At the hybrid DFT (HSE06) level, GaNi₂Pt (space group #123) (remark: without LO-TO splitting) shows a top optical phonon of 238 cm⁻¹.

At the rVV10 level, MoZrSe₄ (space group #187) (remark: without LO-TO splitting) shows a top optical phonon of 294 cm⁻¹.